Calculated properties

| crystal | symmetry | theory | a-axis length [Å] | cell parameter along the c axis [Å] | ρ_calc [g/cm3] | average nearest-neighbour interatomic distance [Å] | distance from nickel to the closest atom in its first coordination shell [Å] | d_max from Ni to its first coordination shell [Å] |
|---|---|---|---|---|---|---|---|---|
| Pt2Ni3Pb4 | P3m1 | DFT-r2SCAN | 4.324 | 10.56 | 13.55 | 2.637 | 2.503 | 2.863 |